First-principles data

Compound & Symmetry & Case & Method & Lattice parameter a [Å] & Cell length b [Å] & Unit cell dimension c [Å] & Doped-site bond distance d_avg, averaged over the 6 nearest neighbours [Å] & Volume change per atom [%] \\
\hline
TaWV2Se8 & Imm2 & antimony dopant on a vanadium site (Sb(V)), 1/4 substitution & r2SCAN+D3(BJ) & 3.426 & 25.51 & 5.938 & 2.671 & 4.456 \\